Computed values

rhombohedral BaMgSe2O6 (R-3) was studied in GGA-PBEsol, where its CBM effective mass equals 1.89 mₑ. Within HSE, trigonal MgH2CdO2Cl2 (P3m1) is found to have a CBM effective mass of 0.41 mₑ. rhombohedral In3Ga2Al2As7 (R3m) was studied in r²SCAN, where its CBM effective mass equals 0.05 mₑ. orthorhombic CaGa2S2Se2 (Cccm) was studied in HSE12, where its CBM effective mass equals 0.43 mₑ.